DFT results

rhombohedral C3OTi4 in R-3m, rhombohedral / DFT-PBEsol / density of electronic states g(E) within roughly 0.2 eV on either side of the Fermi level 0.384 states/eV per atom
Pd6Au5In in Immm / mBEEF / density of electronic states g(E) within roughly 0.4 eV on either side of the Fermi level 0.475 states/eV per atom
TiRhPtAu in I-4m2, (100) surface, 9.9 Å film / r²SCAN+SOC / density of electronic states g(E) within roughly 0.2 eV on either side of the Fermi level 0.660 states/eV per atom
Zr2CoS4 in Cm / DFT-PBEsol / density of electronic states g(E) within roughly 0.2 eV on either side of the Fermi level 0.449 states/eV per atom / near-EF spin polarization -32.75 % / largest local magnetic moment (spin contribution) 0.563 μB
tetragonal NiO6Ta2 in P4_2/mnm, tetragonal, Sc_Ta center, 1 in 8 / DFT-PBEsol (remark: doubtful: the cell isn't fully relaxed) / net magnetic moment of the simulation cell (spin only) 6 μB / largest local magnetic moment (spin contribution) 1.499 μB
monoclinic BaS2Sr2Te in Cc, monoclinic / DFT-r2SCAN (remark: doubtful) / electron effective mass m* 0.42 m_e
Ga2NP, (110) surface slab, about 9 Å thick (on the ordered crystal's own axes), with Sb for the outermost P / DFT-HSE06 / calculated E_gap 2.2 eV
tetragonal Al2AuSc3 in P4/mmm, tetragonal, (110) facet, 9.6 Å film / HLE17 / calculated E_gap 0.0 eV
Na3InP2O8 in C2/m, N substituting for O (site 3 of 3), 1 in 24 / DFT-r2SCAN / ΔE_sub 5.0 eV
hexagonal Al3Cu2NiZr3 in P-62m, hexagonal, (10-10) facet, 22.5 Å film / HISS (remark: doubtful: it includes the strain energy of another functional's geometry) / surface energy 2.2 J/m^2
orthorhombic CoIn2 in Fddd, orthorhombic, (010) facet, 7.0 Å film / DFT-PBEsol / electron work function 4.2 eV
tetragonal GaHfTiZn in I-4m2, tetragonal / DFT-PBEsol / bulk modulus B0 125 GPa
orthorhombic AuLa2Rh2 in Cmmm, orthorhombic, (110) facet, 11.4 Å film / WC / density of electronic states g(E) within roughly 0.2 eV on either side of the Fermi level 0.565 states/eV per atom
SrCuIn3 in I4mm, (100) surface, 9.0 Å film / DFT-r2SCAN / surface energy 0.8 J/m^2
orthorhombic CaCl2O4 in Ccce, orthorhombic, two-dimensional structure, 1 layer / HSE06+D3 / average nearest-neighbor distance 1.681 angstrom / geometric thickness (center to center of the outermost atoms) 4.267 angstrom / unit cell dimension a 5.697 angstrom
rhombohedral Cu7Nb6 in R-3m, rhombohedral, (10-11) facet, 8.4 Å film / DFT-PBEsol / electron work function 4.0 eV
Ta2W5MoN8 in P1, C substituting for N (site 8 of 8), 1 in 16 / DFT-HSE06 (remark: doubtful: the cell isn't fully relaxed) / density of electronic states g(E) within roughly 0.4 eV on either side of the Fermi level 0.263 states/eV per atom
tetragonal CuIr2Zn in P4mm, tetragonal / DFT-r2SCAN / volume per atom 13 Å^3/atom
Ti2MoCo6Ni3 in R3m, neutral Mo-on-Co antisite (next to 6 Co, 1 Mo, 2 Ni and 3 Ti), 36-atom cell, from the pure elements / vdW-DF-cx (remark: doubtful: it includes the strain energy of another functional's geometry) / formation enthalpy 1.6 eV
triclinic Hf3In4O12 in P1, triclinic / DFT-PBEsol / median photon energy hν for optical transitions 8.065 eV
ZrTiCSe in P-6m2, neutral N interstitial, 32-atom cell / DFT-PBEsol / density of electronic states g(E) within roughly 0.4 eV on either side of the Fermi level 0.297 states/eV per atom
monoclinic C4Ge3Si in Cm, monoclinic, (010) facet, 16.3 Å film / DFT (LDA) / electron work function 5.0 eV
rhombohedral ClCsO3 in R3m, rhombohedral, (11-20) facet, 9.5 Å film / AM05 / CBM depth below vacuum 1.3 eV
trigonal Al5CuTi4 in P3m1, trigonal, V_Al (q = 0) center (site 4 of 5), 40-atom cell / DFT-PBEsol / density of electronic states g(E) within roughly 0.4 eV on either side of the Fermi level 0.825 states/eV per atom
cubic NiTi2 in Fd-3m, cubic, Mg_Ti center (14-fold site), 1 in 16 / DFT-r2SCAN / ΔE_sub 0.2 eV
tetragonal AuNVZr2 in P4/mmm, tetragonal / DFT-r2SCAN / unit cell dimension a 4.518 angstrom / c 3.875 angstrom
Lu2O5Zr, (001) surface slab, about 11 Å thick (on the ordered crystal's own axes), with Sc for the outermost Lu / HSE12s+SOC / ionization potential 6.5 eV
orthorhombic Ag2BiCs4P in Amm2, orthorhombic, Bi_i (q = 0) center, 32-atom cell, from the pure elements / SevenNet-l3i5 (machine-learned potential) / formation enthalpy 0.3 eV
monoclinic Hf2S3Se in Pm, monoclinic / PET-OMat-S+D3(BJ) (machine-learned potential) / formation energy from the elements -1.6 eV per atom
TiSn2 in Fddd / DFT-HSE06 / density of electronic states g(E) within roughly 0.4 eV on either side of the Fermi level 0.462 states/eV per atom
monoclinic Ag5Cl5Hg4P8 in C2/m, monoclinic, V_Ag (q = 0) center (3-fold site), 44-atom cell / r²SCAN+D3(BJ) (remark: doubtful) / net magnetic moment of the simulation cell (spin only) 0.000 μB / largest local magnetic moment (spin contribution) 0.000 μB
cubic Rh3Ti in Pm-3m, cubic / WC / density of electronic states g(E) within roughly 0.4 eV on either side of the Fermi level 0.911 states/eV per atom